r2SCAN+rVV10 run on stibnite antimony trisulfide, Be_Sb (5-fold site), site fraction 1/16 (remark: doubtful: a label or description may not fit the structure that was computed) finished: mean distance from the doped site to its 5 nearest neighbours = 2.477 Å
DFT (r2SCAN) run on β-mercury tetraborate, Al_Hg, site fraction 1/4 (remark: doubtful: the result may have an error that comes from the set-up or the analysis) finished: mean distance from the doped site to its 5 nearest neighbours = 1.967 Å